According to transition-state theory on r²SCAN+rVV10 (no better than guessing on published processes), the initial uptake of trimethylindium after the inhibitor aniline (100 Pa; a layer with a one-molecule gap in each cell wherever it stays) on bare Mo(110) as against amorphous SiO₂ with 4.1 × 10¹⁴ OH/cm² (P_prec = 10 Pa) (remark: this method missed its lab check on sticking probabilities; first steps on ideal surfaces, not a film's selectivity; one patch of a glass that a learned potential made; the slab has a lower form; this approach missed its lab check on selectivity; uptake on Mo(110) may be too high) has a log10 of the relative uptake rate on Mo(110) versus SiO₂ at 150 °C of 0.0, a log10 of the relative uptake rate on Mo(110) versus SiO₂ at 250 °C of 0.1 and a log10 of the relative uptake rate on Mo(110) versus SiO₂ at 350 °C of 0.4.